{"formula": "the reaction CHCCH2O* → CHCCHO* + H* on Co(0001)", "xc": "harmonic transition-state theory on optB88-vdW//rev-vdW-DF2", "remark": "the same calculation in rev-vdW-DF2 missed its lab check on barriers", "log10 of the forward rate coefficient in s⁻¹ at 200 °C": 7.4, "log10 of the forward rate coefficient in s⁻¹ at 300 °C": 8.4, "log10 of the forward rate coefficient in s⁻¹ at 400 °C": 9.1, "log10 kb (s⁻¹ per site, unit coverages) at 300 °C": 6.4}
{"formula": "OH(a) → H(a) + O(a) dissociation step on the Rh(100) facet", "xc": "harmonic transition-state theory on RPBE//rev-vdW-DF2", "log10 of the forward rate coefficient in s⁻¹ at 200 °C": 4.6, "log10 of the forward rate coefficient in s⁻¹ at 300 °C": 6.1, "log10 of the forward rate coefficient in s⁻¹ at 400 °C": 7.1, "log10 kb (s⁻¹ per site, unit coverages) at 300 °C": 6.1}